Within GGA-PBEsol, KNaZn2Sb2 in P-3m1 is found to have an elastic Debye temperature of 236.7 K.